The (110) surface of Y3C5 [P4/mmm] was studied in r2SCAN meta-GGA, where its work function φ equals 2.3 eV.
Within r2SCAN meta-GGA, an ordered Mg0.75Cd0.25Rh(11-26) slab [R-3m] is found to have a work function φ of 4.0 eV.
Within r2SCAN meta-GGA, a ZnZr3N(011) slab [Cmcm] is found to have a work function φ of 3.5 eV.
a Ti3GaN2(10-12) slab [P63/mmc] was studied in r2SCAN meta-GGA, where its work function φ equals 3.4 eV.
Within r2SCAN meta-GGA, the (021) surface of HfPt3 [Pmmn] is found to have a work function φ of 4.7 eV.
a PtSmGe(210) slab [Pnma] was studied in r2SCAN meta-GGA, where its work function φ equals 3.5 eV.
Within r2SCAN meta-GGA, a Ru6Zr5Mg(10-13) slab [P-3m1] is found to have a work function φ of 3.3 eV.
The (120) surface of Lu4MgGe4 [Pnma] was studied in r2SCAN meta-GGA, where its work function φ equals 3.6 eV.
a D019 InTi3(10-10) slab was studied in r²SCAN+rVV10, where its work function φ equals 4.5 eV.
Within r2SCAN meta-GGA, a RhLaCa2(031) slab [Pnma] is found to have a work function φ of 2.7 eV.
The (100) surface of La2Al2Ge3 [C2/m] was studied in r²SCAN+rVV10, where its work function φ equals 2.6 eV.
The (110) surface of Nb5Bi [Cmmm] was studied in r2SCAN meta-GGA, where its work function φ equals 4.2 eV.
Within r²SCAN+rVV10, the (110) surface of In5Te6 [C2/m] is found to have a work function φ of 4.6 eV.
Within r2SCAN meta-GGA, an Ir3NiSi2(113) slab [P-4m2] (non-spin-polarized) is found to have a work function φ of 5.1 eV.
Within r2SCAN meta-GGA, the (100) surface of SrPtSn3 [I4mm] is found to have a work function φ of 3.9 eV.
Within r2SCAN meta-GGA, an Ir2Zr2Ca(105) slab [I4/mmm] is found to have a work function φ of 3.2 eV.
The (201) surface of Tm4Bi3Te [Cmmm] was studied in r²SCAN+rVV10, where its work function φ equals 3.5 eV.
Within r2SCAN meta-GGA, the (130) surface of Sr2F5 [Ibam] is found to have a work function φ of 6.9 eV.
an antiperovskite InEr3N(210) slab was studied in r2SCAN meta-GGA, where its work function φ equals 3.4 eV.
a Ga7Li2(11-20) slab [R3m] was studied in r2SCAN meta-GGA, where its work function φ equals 4.0 eV.
Within r2SCAN meta-GGA, a Hf2AcN3(01-12) slab [P-3m1] is found to have a work function φ of 2.4 eV.
Within r2SCAN meta-GGA, a TaLaN3(100) slab [C2/m] is found to have a work function φ of 2.9 eV.
Within r2SCAN meta-GGA, a SnTi2Hf(221) slab [Cmcm] is found to have a work function φ of 4.0 eV.
Within r2SCAN meta-GGA, an AuSi(110) slab [Cmcm] is found to have a work function φ of 4.3 eV.